When NaCl-type thallous bromide is calculated with DFT-PBE, the calculated E_g is 2.25 eV. Experiment gives TlBr (Pm-3m) a band gap of 2.8 eV. When Sc2GaN3 (No. 164) is calculated with DFT-HSE06, the calculated E_g is 1.89 eV. We ran DFT-HSE06 on SiGe (No. 166) (ε_biax = +0.75% in the (0001) plane) and found that its calculated E_g is 1.04 eV. Experiment gives Si0.5Ge0.5 (alloy, amorphous) an optical gap of 1.43 eV (film, hydrogenated a-Si,Ge:H, about 50 at.% Ge, magnetron sputtered, Tauc plot). We ran HSEsol on α-PbO2-type silicon(IV) oxide and found that its calculated E_g is 7.68 eV. In the lab, SiO2 (amorphous, fused silica) shows a band gap of 9.0 eV (298 K). We ran DFT-PBEsol on MnCoPd6 (No. 123) and found that its calculated E_g is 0.00 eV. When an isolated sheet of molybdenum(IV) sulfide is calculated with DFT-HSE06, the calculated E_g is 2.42 eV. We ran PBEsol0 on PbAs2S4 (Pnma) (+1.5% biaxial strain in the (010) plane, other dimensions held) and found that its calculated E_g is 2.11 eV. When Li2YBiS4 (No. 12) is calculated with GW (G0W0 from PBEsol), the calculated E_g is 2.75 eV. When monoclinic indium(II) selenide (1.5 GPa) is calculated with DFT (LDA) (remark: doubtful: the gap is so narrow that the bands may be crossed or inverted), the calculated E_g is 0.02 eV. When InSe (phase not stated) at ambient pressure is measured, the band gap is 1.3 eV (298 K, direct, bulk). When Ga5As3Sb2 (Cm) (-3.6% biaxial strain in the (001) plane, other dimensions held) is calculated with DFT-PBEsol, the calculated E_g is 0.34 eV. Measurements on GaAs0.6Sb0.4 (alloy, F-43m) find a band gap of 0.95 eV (298 K, E0 transition; flash-evaporated films and bulk samples, optical measurement). When ScAlN2 (Cm) (+3% uniaxial strain along [001], other dimensions held) is calculated with LAK, the calculated E_g is 3.62 eV. When Ga2AsI (P3m1) is calculated with rVV10 (remark: doubtful: the gap is so narrow that the bands may be crossed or inverted), the calculated E_g is 0.11 eV.